Simulation summary

crystal  space group  case  theory  remark  result
2H-aluminum nitride  -  Ir substitutional on Al (IrAl), total magnetic moment 0 μB for q = +2 and 1 μB for q = +1  DD-r2SCAN  such values missed their lab check  vertical optical emission energy, conduction band to defect, charge +2 before capture 3.87 eV; vertical photoionisation energy for electron release from charge state +1 5.45 eV; photon energy of vertical emission on hole capture at charge +1, if radiative 1.20 eV; vertical optical transition energy for hole ionization at q = +2 2.78 eV
ordered Hf0.5Zr0.5O2  Pc  oxygen divacancy (VO–VO), on the O site with 2 Hf + 1 Zr neighbours at a mean 2.11 Å and the O site with 2 Hf + 2 Zr neighbours at a mean 2.19 Å, net spin 0 μB at charge -2 and 1 μB at charge -3  HSE06  one charge is never the lowest (negative U); the host also self-traps holes; such energies were too low in their lab check  photon energy of vertical emission on hole capture at charge -3, if radiative 4.51 eV